Calculated properties

formula, system, functional, remark, mean length of the O atom's bonds to the host (in the third atomic layer) [Å], mean length of the O atom's bonds to the host (in the fifth atomic layer) [Å]
H-capped 4H-SiC(11-20), "neutral O atom on C's site, 1.07 nm² supercell", r2SCAN+rVV10, the dopant has lost some of that site's bonds, 1.67, 1.67